BiGaO3 in Cm, No. 8 was studied in HSE06, where its computed min. direct gap equals 4.08 eV.
BrClH2Si2 in Pm, No. 6 was studied in HSE06, where its computed min. direct gap equals 3.43 eV.
BiNdO4 in C2/c, No. 15 was studied in HSE06 (remark: 4f levels left out), where its computed min. direct gap equals 2.38 eV.
double perovskite Ca2MgO6W was studied in r²SCAN, where its computed min. direct gap equals 3.92 eV.